Calculated properties

According to r²SCAN, CaTiO3 (space group R-3) has a splitting of the top two valence bands of 0.03 eV.
At the r2SCAN+rVV10 level, C4H10Cl4HfSe2 (space group #4) shows a 5d orbital population per Hf atom (occupied states) of 2.5, a 2p orbital population per C atom (occupied states) of 3.4, a 1s orbital population per H atom (occupied states) of 0.7, a normalized first moment of the occupied H 1s projected density of states about the VBM of -5.21 eV, a 4p orbital population per Se atom (occupied states) of 4.0 and a 3p orbital population per Cl atom (occupied states) of 5.4.